First-principles data

With HSE06 + spin-orbit coupling, we obtain for positive charge carriers (holes) in CdCu2S2SnTe2 (Fmm2, #42) a thermoelectric power at 600 K and a carrier density of 1e+18 cm⁻³ of 523 μV/K, a thermoelectric power at 600 K and a carrier density of 1e+19 cm⁻³ of 360 μV/K, a thermoelectric power at 600 K and a carrier density of 1e+20 cm⁻³ of 195 μV/K and a thermoelectric power at 600 K and a carrier density of 1e+21 cm⁻³ of 96 μV/K.
With r2SCAN + spin-orbit coupling, we obtain for free carriers (electrons) in Ge5SeTe4 (C2/m, #12) (remark: The undoped crystal's own electrons and holes change the coefficient by 10 μV/K or more up to 10¹⁸ per cm³ at 300 K, up to 10¹⁹ at 600 K and up to 10²⁰ at 900 K, and the second set's often at heavier doping and lower temperature too. Those values, of which some even have their sign reversed, hang on the gap, and on giving electrons and holes the same relaxation time. r2SCAN usually makes a gap too narrow. HSE06 gives these bands a gap of 0.27 eV) a thermoelectric power at 600 K and a carrier density of 1e+18 cm⁻³ of 51 μV/K, a thermoelectric power at 600 K and a carrier density of 1e+20 cm⁻³ of -232 μV/K and a thermoelectric power at 600 K and a carrier density of 1e+21 cm⁻³ of -117 μV/K.
With HSE06 + spin-orbit coupling, we obtain for positive charge carriers (holes) in Ba2F2S3Sn (Pnma, #62) a thermoelectric power at 600 K and a carrier density of 1e+18 cm⁻³ of 703 μV/K, a thermoelectric power at 600 K and a carrier density of 1e+19 cm⁻³ of 505 μV/K, a thermoelectric power at 600 K and a carrier density of 1e+20 cm⁻³ of 310 μV/K and a thermoelectric power at 600 K and a carrier density of 1e+21 cm⁻³ of 133 μV/K.
Calculations on electrons in Sc4Te5S (C2/m) with r2SCAN + spin-orbit coupling (remark: The undoped crystal's own electrons and holes change the coefficient by 10 μV/K or more up to 10²⁰ per cm³ at 300 K, up to 10²¹ at 600 K and up to 10²¹ at 900 K, and the second set's often at heavier doping and lower temperature too. Those values, of which some even have their sign reversed, hang on the overlap, and on giving electrons and holes the same relaxation time. r2SCAN can close a real gap) yield a thermoelectric power at 600 K and a carrier density of 1e+18 cm⁻³ of 4 μV/K, a thermoelectric power at 600 K and a carrier density of 1e+19 cm⁻³ of 4 μV/K and a thermoelectric power at 600 K and a carrier density of 1e+20 cm⁻³ of 0 μV/K.
With r2SCAN + spin-orbit coupling, we obtain for free carriers (electrons) in Ga2Ir (Cmcm, #63) (remark: The undoped crystal's own electrons and holes change the coefficient by 10 μV/K or more up to 10²¹ per cm³ at 300 K, up to 10²¹ at 600 K and up to 10²¹ at 900 K, and the second set's often at heavier doping and lower temperature too. Those values, of which some even have their sign reversed, hang on the overlap, and on giving electrons and holes the same relaxation time. HSE06 gives these bands no gap) a thermoelectric power at 600 K and a carrier density of 1e+20 cm⁻³ of 2 μV/K and a thermoelectric power at 600 K and a carrier density of 1e+21 cm⁻³ of 5 μV/K.
Calculations on holes in SnSb2Te4 (R-3m) with r2SCAN + spin-orbit coupling (remark: The undoped crystal's own electrons and holes change the coefficient by 10 μV/K or more up to 10¹⁸ per cm³ at 300 K, up to 10¹⁹ at 600 K and up to 10²⁰ at 900 K, and the second set's often at heavier doping and lower temperature too. Those values hang on the gap, and on giving electrons and holes the same relaxation time. r2SCAN usually makes a gap too narrow. HSE06 gives these bands a gap of 0.12 eV) yield a thermoelectric power at 600 K and a carrier density of 1e+18 cm⁻³ of 119 μV/K, a thermoelectric power at 600 K and a carrier density of 1e+19 cm⁻³ of 242 μV/K, a thermoelectric power at 600 K and a carrier density of 1e+20 cm⁻³ of 197 μV/K and a thermoelectric power at 600 K and a carrier density of 1e+21 cm⁻³ of 67 μV/K.
With hybrid DFT (HSE06), we obtain for free carriers (electrons) in O7S3Si2Y4 (I41/amd, #141) a thermoelectric power at 600 K and a carrier density of 1e+21 cm⁻³ of -37 μV/K.
Calculations on positive charge carriers (holes) in AlFeRuV (F-43m, #216) with HSE06 + spin-orbit coupling yield a thermoelectric power at 600 K and a carrier density of 1e+18 cm⁻³ of 613 μV/K, a thermoelectric power at 600 K and a carrier density of 1e+19 cm⁻³ of 429 μV/K, a thermoelectric power at 600 K and a carrier density of 1e+20 cm⁻³ of 246 μV/K and a thermoelectric power at 600 K and a carrier density of 1e+21 cm⁻³ of 107 μV/K.
Calculations on electrons in LaScTeO6 (P-31c) with HSE06 + spin-orbit coupling yield a thermoelectric power at 600 K and a carrier density of 1e+18 cm⁻³ of -651 μV/K, a thermoelectric power at 600 K and a carrier density of 1e+19 cm⁻³ of -455 μV/K, a thermoelectric power at 600 K and a carrier density of 1e+20 cm⁻³ of -273 μV/K and a thermoelectric power at 600 K and a carrier density of 1e+21 cm⁻³ of -134 μV/K.
With HSE06 + spin-orbit coupling, we obtain for free carriers (electrons) in BiMgPSr2 (Cmc21, #36) a thermoelectric power at 600 K and a carrier density of 1e+21 cm⁻³ of -52 μV/K.
With HSE06 + spin-orbit coupling, we obtain for positive charge carriers (holes) in As2S4Sn3Te2 (R-3m, #166) a thermoelectric power at 600 K and a carrier density of 1e+21 cm⁻³ of 65 μV/K.
Calculations on positive charge carriers (holes) in Ca3S8SnSr3 (R-3m, #166) with HSE06 + spin-orbit coupling yield a thermoelectric power at 600 K and a carrier density of 1e+18 cm⁻³ of 687 μV/K, a thermoelectric power at 600 K and a carrier density of 1e+19 cm⁻³ of 489 μV/K, a thermoelectric power at 600 K and a carrier density of 1e+20 cm⁻³ of 299 μV/K and a thermoelectric power at 600 K and a carrier density of 1e+21 cm⁻³ of 145 μV/K.
Calculations on free carriers (electrons) in zirconium silicon telluride (ZrSiTe) (P4/nmm, #129) with r2SCAN + spin-orbit coupling (remark: The undoped crystal's own electrons and holes change the coefficient by 10 μV/K or more up to 10²¹ per cm³ at 300 K, up to 10²¹ at 600 K and up to 10²¹ at 900 K, and the second set's often at heavier doping and lower temperature too. Those values hang on the overlap, and on giving electrons and holes the same relaxation time. r2SCAN can close a real gap. HSE06 gives these bands no gap) yield a thermoelectric power at 600 K and a carrier density of 1e+21 cm⁻³ of -4 μV/K.
With HSE06 + spin-orbit coupling, we obtain for positive charge carriers (holes) in AgLa3O6 (P2/m, #10) a thermoelectric power at 600 K and a carrier density of 1e+18 cm⁻³ of 750 μV/K, a thermoelectric power at 600 K and a carrier density of 1e+19 cm⁻³ of 551 μV/K, a thermoelectric power at 600 K and a carrier density of 1e+20 cm⁻³ of 355 μV/K and a thermoelectric power at 600 K and a carrier density of 1e+21 cm⁻³ of 175 μV/K.
With HSE06 + spin-orbit coupling, we obtain for holes in Ba3Mg2Sb4 (C2/m) a thermoelectric power at 600 K and a carrier density of 1e+21 cm⁻³ of 27 μV/K.
With HSE06 + spin-orbit coupling, we obtain for positive charge carriers (holes) in AuCaP (P63/mmc, #194) a thermoelectric power at 600 K and a carrier density of 1e+18 cm⁻³ of -74 μV/K, a thermoelectric power at 600 K and a carrier density of 1e+19 cm⁻³ of -49 μV/K and a thermoelectric power at 600 K and a carrier density of 1e+20 cm⁻³ of 86 μV/K.
With HSE06 + spin-orbit coupling, we obtain for free carriers (electrons) in Ge2La6MgS14 (P3, #143) a thermoelectric power at 600 K and a carrier density of 1e+21 cm⁻³ of -66 μV/K.
With HSE06 + spin-orbit coupling, we obtain for positive charge carriers (holes) in Cd2HgO3 (Imm2, #44) a thermoelectric power at 600 K and a carrier density of 1e+18 cm⁻³ of -168 μV/K, a thermoelectric power at 600 K and a carrier density of 1e+19 cm⁻³ of 291 μV/K, a thermoelectric power at 600 K and a carrier density of 1e+20 cm⁻³ of 343 μV/K and a thermoelectric power at 600 K and a carrier density of 1e+21 cm⁻³ of 168 μV/K.
With HSE06 + spin-orbit coupling, we obtain for holes in Tl2SnCl6 (Fm-3m) a thermoelectric power at 600 K and a carrier density of 1e+18 cm⁻³ of 703 μV/K, a thermoelectric power at 600 K and a carrier density of 1e+19 cm⁻³ of 505 μV/K, a thermoelectric power at 600 K and a carrier density of 1e+20 cm⁻³ of 310 μV/K and a thermoelectric power at 600 K and a carrier density of 1e+21 cm⁻³ of 138 μV/K.
Calculations on free carriers (electrons) in Al2Ca3Si2 (Immm, #71) with HSE06 + spin-orbit coupling yield a thermoelectric power at 600 K and a carrier density of 1e+19 cm⁻³ of 0 μV/K.
Calculations on free carriers (electrons) in AlBa2Te4 (P21/m, #11) with HSE06 + spin-orbit coupling yield a thermoelectric power at 600 K and a carrier density of 1e+18 cm⁻³ of 0 μV/K and a thermoelectric power at 600 K and a carrier density of 1e+19 cm⁻³ of 0 μV/K.
Calculations on positive charge carriers (holes) in BaSi2Sr3 (Pmc21, #26) with HSE06 + spin-orbit coupling yield a thermoelectric power at 600 K and a carrier density of 1e+21 cm⁻³ of 87 μV/K.
Calculations on positive charge carriers (holes) in Sb4SiTe7 (P-3m1, #164) with r2SCAN + spin-orbit coupling (remark: The undoped crystal's own electrons and holes change the coefficient by 10 μV/K or more up to 10¹⁸ per cm³ at 300 K, up to 10¹⁹ at 600 K and up to 10²⁰ at 900 K, and the second set's often at heavier doping and lower temperature too. Those values hang on the gap, and on giving electrons and holes the same relaxation time. r2SCAN usually makes a gap too narrow. HSE06 gives these bands a gap of 0.08 eV) yield a thermoelectric power at 600 K and a carrier density of 1e+18 cm⁻³ of 91 μV/K and a thermoelectric power at 600 K and a carrier density of 1e+21 cm⁻³ of 37 μV/K.
Calculations on holes in CaAl12O19 (P63/mmc) with HSE06 + spin-orbit coupling yield a thermoelectric power at 600 K and a carrier density of 1e+18 cm⁻³ of 622 μV/K, a thermoelectric power at 600 K and a carrier density of 1e+19 cm⁻³ of 424 μV/K, a thermoelectric power at 600 K and a carrier density of 1e+20 cm⁻³ of 226 μV/K and a thermoelectric power at 600 K and a carrier density of 1e+21 cm⁻³ of 40 μV/K.
Calculations on positive charge carriers (holes) in BiRhTi (F-43m, #216) with HSE06 + spin-orbit coupling yield a thermoelectric power at 600 K and a carrier density of 1e+18 cm⁻³ of 681 μV/K, a thermoelectric power at 600 K and a carrier density of 1e+19 cm⁻³ of 483 μV/K, a thermoelectric power at 600 K and a carrier density of 1e+20 cm⁻³ of 289 μV/K and a thermoelectric power at 600 K and a carrier density of 1e+21 cm⁻³ of 127 μV/K.
With HSE06 + spin-orbit coupling, we obtain for positive charge carriers (holes) in N14P8Sr (Cmcm, #63) a thermoelectric power at 600 K and a carrier density of 1e+18 cm⁻³ of 700 μV/K, a thermoelectric power at 600 K and a carrier density of 1e+19 cm⁻³ of 502 μV/K, a thermoelectric power at 600 K and a carrier density of 1e+20 cm⁻³ of 305 μV/K and a thermoelectric power at 600 K and a carrier density of 1e+21 cm⁻³ of 113 μV/K.
With HSE06 + spin-orbit coupling, we obtain for positive charge carriers (holes) in Al2GeO5 (Cmcm, #63) a thermoelectric power at 600 K and a carrier density of 1e+18 cm⁻³ of 841 μV/K, a thermoelectric power at 600 K and a carrier density of 1e+19 cm⁻³ of 643 μV/K, a thermoelectric power at 600 K and a carrier density of 1e+20 cm⁻³ of 446 μV/K and a thermoelectric power at 600 K and a carrier density of 1e+21 cm⁻³ of 253 μV/K.
With HSE06 + spin-orbit coupling, we obtain for holes in hexagonal GeSb4Te7 (P-3m1) a thermoelectric power at 600 K and a carrier density of 1e+21 cm⁻³ of 36 μV/K.
Calculations on holes in NiN2Se2 (C2/m) with HSE06 + spin-orbit coupling yield a thermoelectric power at 600 K and a carrier density of 1e+18 cm⁻³ of -9 μV/K.
With HSE06 + spin-orbit coupling, we obtain for positive charge carriers (holes) in Ba3O7Sn2 (I4/mmm, #139) a thermoelectric power at 600 K and a carrier density of 1e+18 cm⁻³ of 808 μV/K, a thermoelectric power at 600 K and a carrier density of 1e+19 cm⁻³ of 610 μV/K, a thermoelectric power at 600 K and a carrier density of 1e+20 cm⁻³ of 412 μV/K and a thermoelectric power at 600 K and a carrier density of 1e+21 cm⁻³ of 216 μV/K.
Calculations on free carriers (electrons) in InPt2SbTi2 (I-42d, #122) with HSE06 + spin-orbit coupling yield a thermoelectric power at 600 K and a carrier density of 1e+18 cm⁻³ of -722 μV/K, a thermoelectric power at 600 K and a carrier density of 1e+19 cm⁻³ of -523 μV/K, a thermoelectric power at 600 K and a carrier density of 1e+20 cm⁻³ of -326 μV/K and a thermoelectric power at 600 K and a carrier density of 1e+21 cm⁻³ of -143 μV/K.